Simulation summary

Formula; Symmetry; Method; Absorption cross section per particle volume (C_abs/V) for a small sphere immersed in water, 400 to 700 nm [μm²/μm³]; Absorption cross section per particle volume (C_abs/V) for a small sphere immersed in water, 700 to 1350 nm [μm²/μm³]
SrY3Mg4; #123; DFT-r2SCAN; 25; 7.8
Ba2Ga2Ge2P; #12; DFT-r2SCAN; 14; 4.3
nickel arsenide (NiAs); #187; DFT-r2SCAN; 24; 4.3
ScCoNiAl; #216; DFT-r2SCAN; 18; 6.0
Y4SnPSe2; #10; r2SCAN+rVV10; 15; 9.5
Pt2Cu5Au2; C2/m; DFT-r2SCAN; 19; 4.8
CaLaRhPt; #38; DFT-r2SCAN; 14; 4.2
Sc4Au5In; P4/mmm; DFT-r2SCAN; 23; 5.8
Y2RhAu; P4/mmm; DFT-r2SCAN; 27; 7.0
Mg4RuGa5; #107; DFT-r2SCAN; 9.7; 2.6
La4Ag3Zn2; #164; DFT-r2SCAN; 23; 5.2
La3SbS2; #71; r2SCAN+rVV10; 14; 22
Nb3MnGa2C2; #156; DFT-r2SCAN; 11; 4.9
Sc5Pt2As; I4/mcm; DFT-r2SCAN; 18; 6.0
Sc4SbN2S; #187; DFT-r2SCAN; 26; 4.9
SrNi2Si2N; #139; DFT-r2SCAN; 27; 10
Sr2InSbP; #11; r2SCAN+rVV10; 10; 3.9
Ca2Pd3AuAl4; P-4m2; DFT-r2SCAN; 33; 2.9
BaIrPd2Ga4; #166; DFT-r2SCAN; 22; 5.8
Rh8Al; #139; DFT-r2SCAN; 8.8; 1.8
Sc4TiRu5; #123; DFT-r2SCAN; 12; 8.9
ScIr4Ge2; #136; DFT-r2SCAN; 12; 3.9
Sr2Ir2Ge2B; #12; DFT-r2SCAN; 16; 7.3
La3BiTe2; #71; r2SCAN+rVV10; 12; 18